Calculated properties

hexagonal Li2ThPt3 (P6/mmm) by DFT (r2SCAN) => bulk modulus 139 GPa
trigonal Ba2Au7Pb12 (P-3) by DFT (r2SCAN) => volume 28.1 Å³/atom
orthorhombic Nb2Si (Pnma) by DFT (r2SCAN) => shear modulus 112 GPa, Young's modulus 283 GPa
LaVO3 (Pnma) by r2SCAN+U => bulk modulus 177 GPa
orthorhombic Hf3O3N2 (Cmc21) by DFT (r2SCAN) => density 9.15 g/cm³, energy above competing phases -18 meV/atom, cohesive energy 7.64 eV/atom
tetragonal La3N4H3 (I4mm), He at an interstitial site by DFT (r2SCAN) => binding energy of one added He atom -0.18 eV, volume that one added He atom takes up 6.6 Å³, change of the cell's net moment with one He atom added 0.00 μB
monoclinic MgBe3Se4 (Pm) by r2SCAN+rVV10 => density 3.97 g/cm³, cohesive energy 4.03 eV/atom
Sb8Te (P-3m1) by r2SCAN+rVV10 => volume 29.9 Å³/atom
Lu2Mg2Rh3Te8 (R-3m), (0001) surface by rev-vdW-DF2 => work function 5.04 eV
monoclinic Rb16K15InO8Cl16 (Cm) by r2SCAN+rVV10 => volume 29.9 Å³/atom
orthorhombic Ti3W2N6 (Cmmm) by DFT (r2SCAN) => net moment 0.00 μB/atom
trigonal Ir5Al4Si2 (P-3m1), (0001) surface plane by DFT (r2SCAN) => surface energy 1.22 J/m2
Ba3CrN3 (P63/m), (11-22) surface, no spin by DFT (r2SCAN) => surface energy 0.63 J/m2
tetragonal PrNbRu2 (P4/mmm) by DFT (r2SCAN) => energy of formation -0.18 eV/atom
orthorhombic SrNb2O4 (Pbcm), no spin by DFT (r2SCAN) => density 5.95 g/cm³, cohesive energy 6.59 eV/atom
tetragonal Ta3Sb (P4/nmm), (001) surface plane, slab: large by DFT (r2SCAN) => adsorption energy of H by r2SCAN 0.52 eV
monoclinic HgZnGe2O6 (C2/c) by DFT (r2SCAN) => volume 12.7 Å³/atom
orthorhombic CoRu2Si3 (P212121) by DFT (r2SCAN) => shear modulus 103 GPa, Young's modulus 268 GPa
tetragonal tantalum(V) oxide (I-4), Zr replacing Ta by r2SCAN, against HSE06's band edges => defect's donor level, below the conduction-band bottom 3.34 eV, defect's acceptor level, above the valence-band top 1.02 eV, defect's deepest level, from the nearer band edge 1.02 eV
hexagonal Hf6Pb3C4 (P-6m2) by DFT (r2SCAN) => net moment 0.00 μB/atom
AgAuSe (C2/m), (11-2) surface by DFT (r2SCAN) => surface energy 0.33 J/m2
orthorhombic B2AsP (Pna21) by DFT (r2SCAN) => density 4.19 g/cm³, energy above competing phases 28 meV/atom, cohesive energy 4.94 eV/atom
RbGe4BSe10 (I-4) by r2SCAN+rVV10 => net moment 0.00 μB/atom
monoclinic Cr3Ir2Au2 (P2/m) by DFT (r2SCAN) => largest atomic moment 3.41 μB, magnetisation 0.00 T, size of the spin polarisation at Fermi level 0.00 %
cubic TlIn3P4 (P-43m) by r2SCAN+rVV10 => net moment 0.00 μB/atom
orthorhombic Li3I2Br (Cmc21) by hybrid DFT (HSE06) => calculated least direct gap 5.45 eV, density 3.25 g/cm³, energy above competing phases 4 meV/atom
BaSb2Te4 (P63mc) by hybrid DFT (HSE06) => calculated band gap 0.83 eV
SrCaInTaO6 (Pc) by DFT (r2SCAN) => bulk modulus 162 GPa
orthorhombic Pd2Cu5Hg2 (Cmmm) by DFT (r2SCAN) => energy of formation -0.05 eV/atom
tetragonal BaPbS2 (I41/amd) by hybrid DFT (HSE06) => calculated band gap 2.38 eV
monoclinic Ga15PbSnSb15 (Cm) by HSEsol => calculated band gap 0.32 eV
AgAlI4 (Pnma) by r2SCAN+rVV10 => volume 38.2 Å³/atom